Calculated properties

ordered Cs0.5Rb1.5CdSnTe4 (space group P222, orthorhombic) was studied in LC-ωPBE (remark: doubtful: it includes the strain energy of another functional's geometry), where its energy of mixing from Rb2CdSnTe4 and Cs2CdSnTe4 in the I-42m structure equals 1.946 meV/atom.